Calculated properties

- As2Cd2Ge2P2PbSn (space group P1): r2SCAN formation energy -0.04 eV/atom
- BiLaO2Se (space group P2_1/m), [001] axis strained uniaxially by -1.5%: r2SCAN (remark: without LO-TO splitting) highest-frequency Γ mode without LO–TO splitting 436 1/cm
- Pb2GeTe2F2 (space group P-4m2): r2SCAN (remark: doubtful: the gap is so narrow that the bands may be crossed or inverted) calculated E_gap 0.11 eV
- CsF6KSb (space group P3m1), in the CsKBiF6 lattice: HSE06 DOS within ~0.2 eV of EF 0.435 states/eV per atom
- Cd2HgSe2Te (space group Cm): HSE06 cell volume per atom 31.2 Å³ per atom
- MgPd2Ga (space group P4/mmm): SOGGA cell volume per atom 14.6 Å³ per atom
- C3Mg2N6Zn (space group C2/m): LDA electron band mass 0.93 m₀
- In2LaNi4Sc (space group P-6m2): r2SCAN formation energy -0.37 eV/atom
- AlCu2Ni (space group P4/mmm), in the TiCu2Al lattice: LDA total magnetic moment per atom 0.00 μB per atom
- hexagonal Pd2Ge (space group P-62m), +3.6% shear strain between [0001] and [11-20]: r2SCAN (remark: without LO-TO splitting) highest-frequency Γ mode without LO–TO splitting 244 1/cm
- As3Cs2Mg4Na2Sb (space group I4mm), -3.6% biaxial strain in (001), no Poisson relaxation: LAK calculated lowest direct bandgap 1.480 eV
- GeSi7 (space group Cm), -2.4% biaxial strain in the (001) plane: GFN1-xTB (tight binding) (remark: without LO-TO splitting) highest-frequency Γ mode without LO–TO splitting 470 1/cm